First-principles data

crystal  symmetry  system  theory  remark  result
Ti3RhCo4Ir4  P2/m  -  hybrid DFT (HSE06)  doubtful: the cell isn't fully relaxed  average DOS within approximately ±0.4 eV of the Fermi level 0.280 states/eV per atom; spin polarisation of the electronic states near the Fermi level -44.94 %; max. atomic spin moment ms 2.311 Bohr magnetons
MnWO4  Cmcm  V_Mn⁰, simulation box of 36 atoms  DFT (r2SCAN)  not the ground state  net spin magnetic moment per cell 23 Bohr magnetons; max. atomic spin moment ms 4.184 Bohr magnetons